| formula | space group | case | method | result | measured |
|---|---|---|---|---|---|
| orthorhombic Zr2NbN3 | Immm, No. 71 | - | DFT-PBE | a-axis length 3.203 Å; unit-cell parameter b 4.531 Å; cell parameter along the c axis 9.642 Å; theoretical density 7.533 g/cm³; average nearest-neighbor distance 2.255 Å; shortest Nb–neighbor distance in the first coordination shell 2.265 Å | - |
| trigonal CdSnNSb | P3m1, No. 156 | - | PET-OMat-S (machine-learned potential) | compression modulus 47 GPa | - |
| trigonal PtS2 (platinum(IV) sulfide) | P-3m1, No. 164 | +2% biaxial strain in (0001), no Poisson relaxation | rVV10 | calculated minimum direct band gap 0.656 eV | - |
| 2H-SiC | P63mc | - | PET-OMat-S (machine-learned potential) | ΔH_f -0.26 eV per atom | SiC (phase not stated): formation enthalpy = -0.338 eV/atom (298 K, marked uncertain) |